splitting of surface-bound H₂O into surface-bound OH and H on the molybdenum (321) surface already carrying 2.4 cyclopentadienyl ligands per square nanometer, supercell area of 1.67 nm²; rev-vdW-DF2 (remark: the layer has a lower arrangement that the search missed); O-H distance in the transition state (breaking bond) 1.34 Å; magnitude of the transition state's imaginary frequency (rigid slab) 1258 cm-1; net Bader charge on the adsorbate in the transition state -0.51 e; zero-point correction to the forward barrier -0.19 eV